Computed values

* rhombohedral AlInZn₃O₆ [R3m, no. 160]: DFT-PBEsol (remark: doubtful: the gap is so narrow that the bands may be inverted) conduction-band effective mass 0.14 m_e
* rhombohedral GaP [R3̄m, no. 166]: DFT (LDA) conduction-band effective mass 0.26 m_e [experimental value: GaP (zincblende, F-43m): electron mass 0.34 m_e]
* Cs2RbYF6 [Fm-3m]: DFT-PBEsol conduction-band effective mass 0.46 m_e
* orthorhombic GeF₂ [Pnma, no. 62]: DFT-PBE (remark: doubtful: it relaxed to a cell whose proportions differ from the given one's by over 8%) conduction-band effective mass 1.02 m_e
* cubic SnRbCsBr₆ [F4̄3m, no. 216]: DFT-PBE conduction-band effective mass 0.42 m_e
* orthorhombic KCO₂ [Pbam, no. 55], +3% shear deformation between [010] and [001]: revPBE conduction-band effective mass 1.69 m_e
* tetragonal ordered Ba₀.₅Ca₀.₅SnO₃ [P4/mmm, no. 123], at the lattice parameters of BaPbSn₂O₆: revTPSS conduction-band effective mass 0.18 m_e
* CdSnGe2O7 [C2], -2.4% biaxial strain in the (001) plane, other dimensions held: DFT-PBEsol conduction-band effective mass 0.26 m_e
* PbGe2SiS5 [Cm]: GLLB-SC conduction-band effective mass 0.53 m_e
* trigonal AlSc₅N₆ [P31m, no. 157]: DFT-r2SCAN conduction-band effective mass 0.49 m_e
* orthorhombic AgLi₂Cl₃ [Immm, no. 71]: DFT-PBEsol conduction-band effective mass 0.42 m_e
* orthorhombic Na₆Cl₅I [Cmmm, no. 65], ε_biax = +0.5% in the (001) plane: DFT-PBEsol conduction-band effective mass 0.36 m_e